Simulation summary

## Co5Al [#189], under an applied pressure of 8 GPa
MEAM (force field) results
atomic volume: 11 A^3/atom

## C7H3F2Bi [#11]
r²SCAN+D3(BJ) results
atomic volume: 13 A^3/atom